Calculated properties

At the PET-MAD-S 1.6 (machine-learned potential) level, a Ge-for-Ti substitution (Ge$_{Ti}$) (next to 10 Pd and 4 Ti) in Ti$_3$Pd$_5$ [#123] (1 in 12) shows a ΔE$_{sub}$ of 0.87 eV. At the GAM level, a Ba-for-Rb substitution (Ba$_{Rb}$) in RbKPdBr$_4$ [#47] (1 in 8) (remark: doubtful: it includes the strain energy of another functional's geometry) shows a ΔE$_{sub}$ of -1.83 eV. At the GGA-PBEsol level, a Ni-for-Cu substitution (Ni$_{Cu}$) in Hf$_4$CuP [#124] (1 in 4) shows a ΔE$_{sub}$ of -0.60 eV. At the MS0 level, a Li-for-Zn substitution (Li$_{Zn}$) in chalcopyrite ZnSnSb$_2$ (1 in 8) (remark: doubtful: it includes the strain energy of another functional's geometry) shows a ΔE$_{sub}$ of -0.12 eV.